Simulation summary

Sr3Ru2O5Br2 [I4/mmm] (-1.5% (001) biaxial strain) was studied in PET-OMAD-S (machine-learned potential), where its energy relative to the unstrained structure equals 1.834 meV per atom and its mean biaxial stress (tension positive) equals -1.212 GPa.

Within r²SCAN, the potassium gallium selenide KGaSe2 [I-42d] (+1.6% (001) biaxial strain) is found to have an energy relative to the unstrained structure of 2.589 meV per atom and a mean biaxial stress (tension positive) of 0.927 GPa.

Within non-SCC DFTB (tight binding), high tridymite (SiO2) (-3% [1-100] uniaxial strain, lateral dimensions fixed) is found to have an energy relative to the unstrained structure of 11.31 meV per atom and an applied uniaxial stress (σ > 0 for tension) of -7.528 GPa.

laffittite (AgHgAsS3) (+1.6% (010) biaxial strain) was studied in SevenNet-0 (machine-learned potential), where its energy relative to the unstrained structure equals 1.194 meV per atom and its mean biaxial stress (tension positive) equals 0.495 GPa.

intermetallic TaW6Mo [P2/m] (-1% (001) biaxial strain) was studied in EAM (force field), where its energy relative to the unstrained structure equals 5.232 meV per atom and its mean biaxial stress (tension positive) equals -5.269 GPa.

Within MACE-MPA-0 (machine-learned potential), K2BiSbO6 [R3] (-1.5% biaxial strain in the (10-10) plane) is found to have an energy relative to the unstrained structure of 2.481 meV per atom and a mean biaxial stress (tension positive) of -1.597 GPa.

Within r2SCAN+D3(BJ), Ga3AlN4 [P-43m] (+2% biaxial strain in the (001) plane, other dimensions held) is found to have an energy relative to the unstrained structure of 11.71 meV per atom and a mean biaxial stress (tension positive) of 8.608 GPa.

Within Tersoff (force field), C2Si3 [Cm] (-1.2% axial strain in the [100] direction) is found to have an energy relative to the unstrained structure of 2.583 meV per atom and an applied uniaxial stress (σ > 0 for tension) of -5.759 GPa.

Within PET-MAD-S 1.6 (machine-learned potential), the niobium molybdenum nitride NbMoN2 [Cm] (+2% (001) biaxial strain) is found to have an energy relative to the unstrained structure of 15.49 meV per atom and a mean biaxial stress (tension positive) of 11.89 GPa.

anatase TiO2 [I41/amd] (+3% shear strain between [110] and [001]) was studied in PET-MAD-S 1.6 (machine-learned potential), where its energy relative to the unstrained structure equals 1.176 meV per atom and its shear stress component equals 1.188 GPa.

Within r²SCAN, ZrWSn2Se4S4 [C2/m] (-0.75% (100) biaxial strain) is found to have an energy relative to the unstrained structure of 0.770 meV per atom and a mean biaxial stress (tension positive) of -0.543 GPa.

Within GGA-PBEsol, anti-Ruddlesden-Popper Ca4Sb2O [I4/mmm] (under biaxial strain of -3% in the (001) plane, other dimensions fixed) is found to have an energy relative to the unstrained structure of 21.72 meV per atom and a mean biaxial stress (tension positive) of -4.912 GPa.